B2O6Sr3 (R-3c, #167) / r2SCAN+rVV10 / shear modulus μ: 32 GPa / Young's modulus (Y): 86 GPa
W2ReC3 (P-62m) / r²SCAN / shear modulus μ: 304 GPa / Young's modulus (Y): 734 GPa
Ca3LiO6Ru (R-3c, #167) / r²SCAN / shear modulus μ: 63 GPa / Young's modulus (Y): 161 GPa
AlIr3Y3 (Cmcm, #63) / r²SCAN / shear modulus μ: 37 GPa / Young's modulus (Y): 100 GPa
CsNb2Ge2As2 (I4/mmm) / r2SCAN+rVV10 / shear modulus μ: 48 GPa / Young's modulus (Y): 119 GPa
C4Sc3Ti3 (P-3m1, #164) / r²SCAN / shear modulus μ: 95 GPa / Young's modulus (Y): 230 GPa
Zr7WB16 (P6/mmm) / r²SCAN / shear modulus μ: 231 GPa / Young's modulus (Y): 531 GPa
BeTe4Y2 (Pnma, #62) / r2SCAN+rVV10 / shear modulus μ: 21 GPa / Young's modulus (Y): 54 GPa
V15AlB16 (Pmm2) / r²SCAN / shear modulus μ: 237 GPa / Young's modulus (Y): 554 GPa
N2Se2Zr3 (R-3m, #166) / r²SCAN / shear modulus μ: 38 GPa / Young's modulus (Y): 94 GPa
O6Sc2Te (P321, #150) / r²SCAN / shear modulus μ: 73 GPa / Young's modulus (Y): 191 GPa
RbTa8B2Te8 (Pmn21) / r²SCAN / shear modulus μ: 11 GPa / Young's modulus (Y): 28 GPa